Computed values

r2SCAN+rVV10 gives C13H14O3S2 in P21 an elastic stiffness constant C44 of 6.5 GPa, an elastic stiffness constant C55 of 3.5 GPa, an elastic stiffness constant C66 of 2.7 GPa, an elastic stiffness constant C15 of -2.7 GPa, an elastic stiffness constant C25 of 0.3 GPa and an elastic stiffness constant C35 of -1.0 GPa.